Calculations on an ultrathin sheet of Pb₈S₄SeTe₃ with PBEsol (remark: doubtful) yield an electron affinity (EA) of 3.2 eV.
Calculations on CaCu₃(11-20) surface (R-3m) (film thickness 8.2 Å) with optB88-vdW yield an electron work function of 3.6 eV.
Calculations on a platinum atom occupying a titanium lattice site in SnTi₃ (Pm-3m) (on 1 of 24 sublattice sites) with PBEsol yield an energy of substitution of -0.7 eV.
Calculations on neutral boron on the arsenic site (next to 3 Al and 1 In) in Al₂As₄BIn (R3m) (32-atom supercell, elemental reference states) with r2SCAN+rVV10 (remark: doubtful) yield an E_f of 2.6 eV.
Calculations on Ir₂VW (P4/mmm) with r2SCAN+D3(BJ)+SOC yield a density of electronic states g(E) within roughly 0.4 eV on either side of the Fermi level of 0.749 states/eV per atom.
With r2SCAN+rVV10, we obtain for a lead atom occupying an aluminum lattice site in AlInN₄Y₂ (Pm) (on 1 of 4 sublattice sites) a M_tot per cell of 0.926 μ_B and a maximum local spin moment of 0.232 μ_B.
With r2SCAN+SOC, we obtain for HgP₂(001) surface (P4₃2₁2) (film thickness 14.7 Å) (remark: doubtful: it includes the strain energy of another functional's geometry) a γ_surf of 0.4 J m-2.
With r²SCAN, we obtain for GaRhSr₂(11-20) surface (R3m) (film thickness 10.7 Å) an electron work function of 2.8 eV.